Calculated properties

At the ωB97M(2)//PBE0-D3(BJ) level, the gas-phase reaction IrCp(CO)(N2) → IrCp(CO) + N2 (remark: not checked against measurements; a ground state's spin is unsure) shows a bond dissociation enthalpy at 298 K of 142.5 kJ/mol.

According to ωB97M(2)//PBE0-D3(BJ), the gas-phase reaction ZnMe(nPr) → ZnMe + nPr (remark: the same calculation in ωB97M-V missed its lab check) has a bond dissociation enthalpy at 298 K of 293.6 kJ/mol.